formula & system & functional & remark & median relative energy of the remaining sites above the ground-state site [eV] \\
\hline
one sulfur atom introduced into the amorphous Ti35Si22N43 structure & averaged over cells & r²SCAN on a learned potential's geometries & a learned potential made the glass; too high, as those sites weren't relaxed in DFT & 3.47 \\